{"compound": "Mg3 Pt4 Zn1", "space_group": "P4/mmm", "method": "PBEsol", "bulk modulus B [GPa]": 152, "G [GPa]": 68, "Young's modulus (Y) [GPa]": 177}
{"compound": "Ag1 Lu1 Rb1 Te4", "space_group": "P4/nmm", "method": "PBEsol", "bulk modulus B [GPa]": 35, "G [GPa]": 15, "Young's modulus (Y) [GPa]": 38}
{"compound": "CoTiAs2O6", "space_group": "I-42d", "method": "r2SCAN+U", "bulk modulus B [GPa]": 61, "G [GPa]": 29, "Young's modulus (Y) [GPa]": 76}
{"compound": "Cu2 La4 O4 Se3", "space_group": "I4/mmm", "method": "r2SCAN+rVV10", "bulk modulus B [GPa]": 83, "G [GPa]": 32, "Young's modulus (Y) [GPa]": 86}
{"compound": "Zr8Mo4O15(O2)(PO4)8", "space_group": "P1", "method": "r2SCAN+U", "bulk modulus B [GPa]": 75, "G [GPa]": 31, "Young's modulus (Y) [GPa]": 83}
{"compound": "wolframite indium tantalate", "space_group": "P2/c", "method": "r2SCAN", "bulk modulus B [GPa]": 190, "G [GPa]": 76, "Young's modulus (Y) [GPa]": 202, "observed": "bulk modulus 179 GPa (wolframite)"}
{"compound": "Ba1 Be2 N2", "space_group": "I4/mcm", "method": "r2SCAN", "bulk modulus B [GPa]": 105, "G [GPa]": 64, "Young's modulus (Y) [GPa]": 159}
{"compound": "PdGa2S4", "space_group": "I4/m", "method": "r2SCAN+rVV10", "bulk modulus B [GPa]": 39, "G [GPa]": 31, "Young's modulus (Y) [GPa]": 73}